Compound	Symmetry	Case	Theory	Remark	Electron effective mass [m₀]
HfZrTi2O8	C2/m	+1% biaxial strain in the (100) plane, other dimensions held	DFT-PBE	doubtful	0.98